Simulation summary

Compound; Space group; Theory; Remark; Energy of formation [eV per atom]
Cd₂Mg₄Se₃S₃; P1; r2SCAN meta-GGA; -; -1.30
Hf₆RhSn₂; P6̄2m; r2SCAN+rVV10; doubtful: it includes the strain energy of another functional's geometry; -0.51
ScRhH₆; R3̄m; HSE06 hybrid DFT; doubtful: it includes the strain energy of another functional's geometry; -0.34
InAl₂C; P6₃/mmc; MACE-MPA-0 (machine-learned potential); -; 0.05
Pt2CuAl4; C2/m; r2SCAN meta-GGA; -; -0.65
MnNi₃S₄; P4̄3m; HSE06 hybrid DFT; doubtful: it includes the strain energy of another functional's geometry; -0.24
Ga2SeS; P21/m; HSE06+D3(BJ); doubtful: it includes the strain energy of another functional's geometry; -0.74
TaTiVSnS₈; P2/m; SOGGA11; doubtful: it includes the strain energy of another functional's geometry; -0.81
lutetium orthotantalate; I4₁/amd; vdW-DF-C09; doubtful: it includes the strain energy of another functional's geometry; -3.31
Fe₃Pt₂Ni₃; P4̄m2; SevenNet-l3i5 (machine-learned potential); -; -0.14
Cu10AlPt; P-62m; r2SCAN meta-GGA; -; -0.11
niobium gallium carbide; R3̄m; PET-MAD-S 1.6 (machine-learned potential); -; -0.59
TlLiHgTe₂; I4̄m2; MS0; -; -0.48
WTeO6; P6/mmm; DFT (PBEsol); -; -1.54
W2MoNi; Fm-3m; PET-OMat-S (machine-learned potential); -; 0.26
BaIn6Al2; P4/mmm; r2SCAN meta-GGA; -; -0.13
Ca2MoAgO6; C2/m; SCAN; doubtful: it includes the strain energy of another functional's geometry; -2.29
RuTeSe; P2/m; HSE06 hybrid DFT; doubtful: it includes the strain energy of another functional's geometry; -0.51
Pb₃Zn₃SeTe₅; Cm; r2SCAN meta-GGA; doubtful: it includes the strain energy of another functional's geometry; -0.44
Ga4Bi2SeS; I-4m2; rev-vdW-DF2; doubtful: it includes the strain energy of another functional's geometry; -0.17
LiTaS₃; R3c; MACE-MPA-0 (machine-learned potential); -; -0.93
IrHgTe4; P2/m; r2SCAN meta-GGA; doubtful: it includes the strain energy of another functional's geometry; -0.16
MnFePtNi₅; Amm2; DFT-LDA; doubtful: it includes the strain energy of another functional's geometry; -0.04
Ir₂VAl; Fm3̄m; DFT (PBEsol); -; -0.54
LuInSe₂; R3m; vdW-DF; doubtful: it includes the strain energy of another functional's geometry; -1.36
Ru5Ge; Cmmm; DFT (PBEsol); -; 0.07
Cu₄ZnGe; P1̄; SOGGA11; doubtful: it includes the strain energy of another functional's geometry; 0.03
SrCuOF; P4/nmm; DFT (PBEsol); -; -2.07
Ti₂Mn₃Au; P6₃/mmc; DFT (PBEsol); -; -0.24
ordered SnSe₀.₅Te₀.₅; Pmn2₁; r2SCAN+rVV10; -; -0.36
SbGaO2Se; P4mm; PBEsol+D3(BJ); -; -1.18
Cr₃Au; Cmmm; HSE06 hybrid DFT; "not the ground state; doubtful"; 1.16